| Compound | Case | Method | Remark | Transition-state energy relative to the adsorbed reactant [eV] |
|---|---|---|---|---|
| the reaction RuO(Me-amd)* → Ru(Me-amd)* + O* on Ru(10-11) | Me-amd: N,N'-dimethylacetamidinate | RPBE//rev-vdW-DF2 | - | 0.31 |
| reaction Mo(acac)* → Mo* + acac* on Mo(111) | acac: acetylacetonate | optB88-vdW//rev-vdW-DF2 | the same calculation in rev-vdW-DF2 missed its lab check; the barrier may be too low, as DFT didn't follow the whole path; an earlier saddle may be higher; the saddle is mainly another motion than the bond's breaking | 0.89 |
| splitting of surface-bound SiClF<sub>2</sub> into surface-bound SiClF and one fluorine adatom on the silicon/titanium-terminated (131) face of C54 TiSi<sub>2</sub> (a-axis shortest, c-axis longest) | - | r2SCAN+rVV10//rev-vdW-DF2 | the same calculation in rev-vdW-DF2 missed its lab check | 0.53 |
| elementary step Rh(cyclo[CCHCHCHCH])(CH<sub>2</sub>CHCHCH<sub>2</sub>)(ads) → Rh(CH<sub>2</sub>CHCHCH<sub>2</sub>)(ads) + cyclo[CCHCHCHCH](ads) on the Rh(111) surface | - | r2SCAN+rVV10//rev-vdW-DF2 | the same calculation in rev-vdW-DF2 missed its lab check; the slab's lower magnetic state isn't used; the top lies below the separated reactants or products | 0.97 |
| CNH<sub>2</sub>(ads) → CNH(ads) + H(ads) on Si-terminated tetragonal MoSi<sub>2</sub>(112) | - | rev-vdW-DF2 | this method missed its lab check | 1.22 |
| reaction Rh(CH3C(O)CHC(CH2)O)(CO)2* → Rh(CO)2* + CH3C(O)CHC(CH2)O* on Si-terminated MnP-type RhSi(011) (axes b < a < c) | - | optB88-vdW//rev-vdW-DF2 | the same calculation in rev-vdW-DF2 missed its lab check; only an estimate, as no saddle converged | 0.04 |